DFT results

compound; space group; case; experiment; method; remark; result
Y6Ge3Se2S; C2/m; -; -; WC; doubtful: it includes the strain energy of another functional's geometry; mixing enthalpy with respect to R-3m Y₂GeSe and R-3m Y₂GeS 4.115 meV/atom
CsPbInCl6; P312; -1.6% uniaxial strain along [11-20]; -; MS1; -; volume 38.0 Å³ per atom
ScCa2BiO6; R3; +3.38% shear strain between [0001] and [11-20]; -; QSGW; -; calculated direct band gap 5.329 eV
PbNbP2O8; C2/m; -; -; DFT (PBEsol); doubtful: a missing or small moment may come from starting with too little spin, or none; calculated E_gap 0.00 eV
AgAuBi2O4; C2/m; -; -; DFT (r2SCAN); -; enthalpy of formation -0.80 eV per atom
monoclinic AcLaLi₄K₂As₄; #12; -; -; hybrid DFT (HSE06); -; enthalpy of formation -1.05 eV per atom
monoclinic HgMnCl₂; #12; biaxially strained by +1.6% in the (010) plane; -; PBEsol+DMFT; -; "long-time d-shell moment in the paramagnet (maximum over sites) 4.857 Bohr magnetons; max. instantaneous d moment 4.871 Bohr magnetons"
tetragonal Rh₄Cr; #87; -; -; MGGAC; -; "DOS near EF (about ±0.2 eV) 0.952 states/eV per atom; spin polarization ratio near the Fermi energy 24.12 %; max. atomic spin moment ms 3.062 Bohr magnetons"
Ni₃Mg₂Si Laves phase; -; -; -; SG4; -; volume 12.9 Å³ per atom
tetragonal InCuSe₂; #115; -; "InCuSe2 (I-42d): thermal conductivity = 0.086 W/(cm K) (273 K); InCuSe2 (chalcopyrite, I-42d): thermal conductivity = 3.7 W/(m K) (300 K), thermal conductivity = 0.09 W/(cm K)"; DFT (r2SCAN); -; "average lattice thermal conductivity at room temperature 7.893 W/(m K); phonon thermal conductivity κph in the plane normal to c at room temperature 8.279 W/(m K); c-axis κ_lat at room temperature 7.121 W/(m K); orientation-averaged phonon thermal conductivity at room temperature for isotopically pure material 7.950 W/(m K)"
monoclinic LiRbI₂O₆; #6; -; -; DFT (r2SCAN); -; orientationally averaged effective hole mass (harmonic average) 0.942 mₑ
Ru3As2P10; P1; -; -; hybrid DFT (HSE06); -; average distance from As to its 4 nearest neighbors 2.354 Å